Task: estimate the HSE06 result for an O vacancy with 2 N in place of 2 O beside it near the interface of amorphous HfO2 on amorphous In2O3 (5.4 Å into the amorphous HfO2 from interface 1) (remark: one site in one model; a nearby site is lower; a lower state of another sort isn't counted; a lower structure may be missing; the defect moves or rebonds away from this site; includes a wider rearrangement of the stack; an unsure charge correction; not checked against measurements).
Answer: defect passivation energy versus isolated N2 and O2 molecules, negative if exothermic, E_F at mid-gap of amorphous In2O3 4.50 eV